Calculated properties

Q: What does HSE03 give for Ag2ZnSn in I-4m2, #119?
A: The calculated band gap is 0.00 eV.